Simulation summary

| Compound | Space group | System | Functional | Remark | Result |
|---|---|---|---|---|---|
| ZnPbPSb | Pmm2 | - | DFT (PBE) | - | DOS within ~0.2 eV of EF 0.164 states/eV per atom; average electron speed at the Fermi level 4.285 10⁵ m/s |
| orthorhombic AlB3N3Sb | Pmm2, orthorhombic | - | PBE+D3(BJ) | doubtful | DOS within ~0.2 eV of EF 0.201 states/eV per atom |
| rhombohedral CoPdSe2 | R-3m, rhombohedral | -1.2% biaxial strain in the (0001) plane | DFT (PBEsol) | - | DOS within ~0.2 eV of EF 0.833 states/eV per atom; average electron speed at the Fermi level 2.541 10⁵ m/s; energy difference ΔE with respect to the unstrained lattice 1.733 meV/atom; mean in-plane stress (negative in compression) -1.359 GPa |
| fcc In | - | - | DFT (PBEsol) | - | DOS within ~0.2 eV of EF 0.467 states/eV per atom; average electron speed at the Fermi level 14.41 10⁵ m/s; elastic stiffness coefficient c11 44.58 GPa; elastic stiffness coefficient c12 45.63 GPa; elastic stiffness coefficient c44 10.13 GPa |
| CuAl3 | R-3m | - | revPBE | - | DOS within ~0.2 eV of EF 0.415 states/eV per atom |
| FeSe | - | ultrathin sheet, +1% uniaxial strain along a shortest lattice vector | PW91 | doubtful | DOS within ~0.2 eV of EF 0.706 states/eV per atom |
| orthorhombic CuCoGe2 | Pmn21, orthorhombic | +1% biaxial strain in the (100) plane | DFT (PBE) | - | DOS within ~0.2 eV of EF 0.404 states/eV per atom |
| Bi2Te3-type In2Te3 | - | - | r²SCAN+D4 | - | DOS within ~0.2 eV of EF 0.227 states/eV per atom |
| orthorhombic Mo3TaC4 | Cmmm, orthorhombic | on the lattice of TaNb3C4 | vdW-DF-cx | - | DOS within ~0.2 eV of EF 0.605 states/eV per atom |
| monoclinic NiPt2Fe | P2/m, monoclinic | - | WC | - | DOS within ~0.2 eV of EF 0.938 states/eV per atom; average electron speed at the Fermi level 3.486 10⁵ m/s; spin polarization near the Fermi level -59.13 %; maximum atom-resolved spin moment 2.986 μB |
| PtSTe | P3m1 | at 0.5 GPa | r²SCAN+D3(BJ) | - | DOS within ~0.2 eV of EF 0.222 states/eV per atom; average electron speed at the Fermi level 4.606 10⁵ m/s |
| orthorhombic CoMoWB2 | Cmmm, orthorhombic | - | DFT (PBE) | - | DOS within ~0.2 eV of EF 0.636 states/eV per atom |
| trigonal SnZrTe4 | P-3m1, trigonal | - | PBE+D3(BJ) | - | DOS within ~0.2 eV of EF 0.365 states/eV per atom |
| cubic Si4GeC3 | P-43m, cubic | +1% biaxial strain in the (001) plane | DFT (PBE) | doubtful | DOS within ~0.2 eV of EF 0.116 states/eV per atom |
| orthorhombic W7Ta | Cmmm, orthorhombic | - | DFT (PBEsol) | - | DOS within ~0.2 eV of EF 0.402 states/eV per atom; shear modulus (VRH average) 143.1 GPa; E_VRH 371.7 GPa; ν (Hill average) 0.299; polycrystalline longitudinal sound velocity 5.098 km s⁻¹; polycrystalline shear wave velocity 2.731 km s⁻¹ |
| tetragonal WNbCSi | P4/mmm, tetragonal | - | MS2 | - | DOS within ~0.2 eV of EF 0.588 states/eV per atom; average electron speed at the Fermi level 5.461 10⁵ m/s |
| A15 Mo3Ga | Pm-3n | - | PW91 | - | DOS within ~0.2 eV of EF 0.460 states/eV per atom |
| hexagonal MgSiN2 | P-6m2, hexagonal | on the lattice of MgGeN2 | DFT (PBE) | doubtful | DOS within ~0.2 eV of EF 0.035 states/eV per atom |
| Nb2Zr2N3 | I4/mmm | +3.6% uniaxial strain along [110] | LDA (VWN) | - | DOS within ~0.2 eV of EF 0.470 states/eV per atom |
| TiNbO4 | R-3m | - | DFT (PBE) | - | DOS within ~0.2 eV of EF 0.657 states/eV per atom; spin polarization near the Fermi level 97.23 %; maximum atom-resolved spin moment 0.489 μB |
| cubic AlMoTi2 | Fm-3m, cubic | - | rev-vdW-DF2 | - | DOS within ~0.2 eV of EF 0.708 states/eV per atom; average electron speed at the Fermi level 3.142 10⁵ m/s |
| tetragonal ZnCo6GeC2 | P4/mmm, tetragonal | +0.8% biaxial strain in the (001) plane | r2SCAN meta-GGA | doubtful | DOS within ~0.2 eV of EF 0.604 states/eV per atom |
| tetragonal FeMn | P4/nmm, tetragonal | +1.5% biaxial strain in the (001) plane, other dimensions held | DFT-LDA | - | DOS within ~0.2 eV of EF 1.477 states/eV per atom; average electron speed at the Fermi level 1.794 10⁵ m/s; spin polarization near the Fermi level 46.29 %; maximum atom-resolved spin moment 2.120 μB |
| cubic SnAu4Mg | F-43m, cubic | - | DFT-LDA | - | DOS within ~0.2 eV of EF 0.392 states/eV per atom |